DFT results

Crystal  System  Functional  Remark  Result
hydroxylated monoclinic HfO2(-111), with 2.3 terminal OH and 2.3 bridging OH per nm²  reaction [C4H9S]* + HfCl4 → Cl* + [C4H9S]HfCl3 at a full inhibitor layer of butanethiol (bound by BuSH + OH* → C4H9S* + H2O; 3.8 per nm²), less one molecule per cell,, 1.31 nm² cell, gas at 10 Pa  transition-state theory on rev-vdW-DF2//r2SCAN+rVV10  not checked against measurements; no saddle was found; the adsorbed product is only the whole precursor, with a bridging ligand; the products lie above the transition state; with estimated vibrations  log10 of net reaction events per site per second at 150 °C, disregarding competing reactions -4.0; log10 of net reaction events per site per second at 250 °C, disregarding competing reactions 0.7; log10 of net reaction events per site per second at 350 °C, disregarding competing reactions 2.2
clean (110) facet of W  reaction MoO2Br2 → MoO2Br* + Br* at a full inhibitor layer of bis(dimethylamino)dimethylsilane (bound by SiMe2(NMe2)2 → SiC4H12N* + C2H6N*; 1.3 per nm²), less one molecule per cell,, 1.48 nm² surface unit cell, gas-phase pressure of 10 Pa  transition-state theory on rev-vdW-DF2//r2SCAN+rVV10  not checked against measurements; an unconfirmed saddle; other bonds change too; with estimated vibrations  log10 of net reaction events per site per second at 250 °C, disregarding competing reactions 4.1; log10 of net reaction events per site per second at 400 °C, disregarding competing reactions 4.1; log10 of net reaction events per site per second at 550 °C, disregarding competing reactions 3.9
clean (0001) facet of Ru  reaction Ru(acac)3 → C15H20O6Ru* + H* (by C-H scission; Ru(acac)3 = tris(acetylacetonato)ruthenium) at a full inhibitor layer of aniline (bound by aniline → C6H6N* + ½ H2; 1.9 per nm²), 1.57 nm² surface unit cell, gas-phase pressure of 10 Pa  transition-state theory on optB88-vdW//r2SCAN+rVV10  not checked against measurements; assumes that the H is carried off; from a constrained structure, not a true saddle; the top may be a constrained point on the way into the layer; with estimated vibrations  log10 of net reaction events per site per second at 150 °C, disregarding competing reactions 3.7; log10 of net reaction events per site per second at 250 °C, disregarding competing reactions 1.9; log10 of net reaction events per site per second at 350 °C, disregarding competing reactions 0.6
a-SiO2 slab with 4.1 surface OH per nm²  reaction [C6H6O3P]* + Ru(tmm)(CO)3 → [C6H6O3P]Ru(tmm)(CO)2* + CO (Ru(tmm)(CO)3 = tricarbonyl(trimethylenemethane)ruthenium) at a full inhibitor layer of phenylphosphonic acid (bound by PhPO3H2 + OH* → PC6H6O3* + H2O; 3.4 per nm²), 1.45 nm² surface unit cell, gas-phase pressure of 10 Pa  transition-state theory on rev-vdW-DF2//r2SCAN+rVV10  not checked against measurements; an unconfirmed saddle; one patch of a glass that a learned potential made; the slab has a lower form; with estimated vibrations  log10 of net reaction events per site per second at 150 °C, disregarding competing reactions -18.8; log10 of net reaction events per site per second at 250 °C, disregarding competing reactions -15.5; log10 of net reaction events per site per second at 350 °C, disregarding competing reactions -13.3
clean TiN(100) surface  reaction C4H10O3P* + H2 → BuPO3H2 + H* at a full inhibitor layer of butylphosphonic acid (bound by BuPO3H2 → PC4H10O3* + ½ H2; 5.6 per nm²), 1.78 nm² surface unit cell, gas-phase pressure of 10 Pa  transition-state theory on rev-vdW-DF2//r2SCAN+rVV10  r2SCAN+rVV10 missed its lab check on layers' densities and losses; a higher saddle may lie on the way  log10 of net reaction events per site per second at 150 °C, disregarding competing reactions -31.7; log10 of net reaction events per site per second at 250 °C, disregarding competing reactions -23.6; log10 of net reaction events per site per second at 350 °C, disregarding competing reactions -19.0; log10 of net reaction events per site per second at 450 °C, disregarding competing reactions -16.0
clean (111) facet of Cu  reaction [C5H7O2]* + CoCp(CO)2 → [C5H7O2]Co(C5H5)(CO)* + CO (CoCp(CO)2 = dicarbonyl(cyclopentadienyl)cobalt) at a full inhibitor layer of acetylacetone (enol) (bound by Hacac → C5H7O2* + ½ H2; 2.7 per nm²), 1.48 nm² surface unit cell, gas-phase pressure of 10 Pa  transition-state theory on optB88-vdW//r2SCAN+rVV10  not checked against measurements; a higher saddle may lie on the way; no saddle was found; the products lie above the transition state; with estimated vibrations  log10 of net reaction events per site per second at 150 °C, disregarding competing reactions -17.5; log10 of net reaction events per site per second at 250 °C, disregarding competing reactions -13.8; log10 of net reaction events per site per second at 350 °C, disregarding competing reactions -11.3